First-principles data

Compound; Space group; Case; Theory; Bulk modulus B [GPa]; expt.
CuAu-ordered Ga2AsSb; -; -; r2SCAN; 62; -
monoclinic ZrNbSi2; P2_1/m; -; PET-OMat-S (machine-learned potential); 160; -
Ge; -; -; PBE; 59; bulk modulus = 76 GPa (isotropic aggregate from single-crystal data)
V2CoNiSi2; R3m; -; PET-OMat-S (machine-learned potential); 180; -
orthorhombic PtSi; Pmmn; on the lattice of NiSi; r2SCAN; 586; -
CdHg2Se3; C222; -; MACE-MPA-0 (machine-learned potential); 39; -
Mg8S4Te3Se; P3m1; -; PET-OMat-S (machine-learned potential); 43; -
tetragonal Pb2SnTiO6; P4/mmm; -; MACE-MPA-0 (machine-learned potential); 161; -
trigonal Mg3SeTe2; P-3m1; -; PET-OMat-S (machine-learned potential); 50; -
rhombohedral Nb3Mo3CoAg; R3; -; MACE-MPA-0 (machine-learned potential); 185; -
monoclinic Al2PAs; Cm; -; PBE; 75; -
tetragonal InYAl2N4; P-42m; -; SevenNet-0 (machine-learned potential); 146; -
rhombohedral PbSnSe2; R-3m; -; PET-OMat-S (machine-learned potential); 46; -
Ga2Al4NAs5; P3m1; -; GFN1-xTB (tight binding); 68; -
half-Heusler TaFeSb; -; -; r2SCAN; 188; -
tetragonal PtIn2; I4/mcm; on the lattice of PtTl2; PBE; 46; -